reaction 31 Ni(CH2CHCH2)Cp(g) + 6 Si2Cl6(g) + 18 H2(g) → Ni31Si12(s) + 31 CpH(g) + 31 CH2CCH2(g) + 36 HCl(g)
functional: RPBE//rev-vdW-DF2
remark: this method missed its lab check, putting depositions too far uphill
electronic energy change of the reaction, ΔE: 26.24 eV
Gibbs reaction energy at 200 °C, all gases at 1 bar each: -10.11 eV
Gibbs reaction energy at 300 °C, all gases at 1 bar each: -17.08 eV
Gibbs reaction energy at 400 °C, all gases at 1 bar each: -23.89 eV

the reaction Ru(C6H6)(tmm)(g) + 4 NH3(g) → Ru(s) + C6H6(g) + 4 HCN(g) + 7 H2(g), tmm: trimethylenemethane
functional: rev-vdW-DF2
remark: this method missed its lab check, putting depositions too far uphill
electronic energy change of the reaction, ΔE: 6.95 eV
Gibbs reaction energy at 200 °C, all gases at 1 bar each: 0.90 eV
Gibbs reaction energy at 300 °C, all gases at 1 bar each: -0.04 eV
Gibbs reaction energy at 400 °C, all gases at 1 bar each: -0.99 eV